DFT results

Q: What does hybrid DFT (HSE06) give for diffusion of the pair of substitutional As and a vacancy on Si sites along the Σ3 (112)[1-10] symmetric tilt grain boundary in diamond-cubic Si (q = 0) (remark: not checked against measurements)?
A: The energy of segregation of the defect from the Si bulk (negative when exothermic) is -0.84 eV.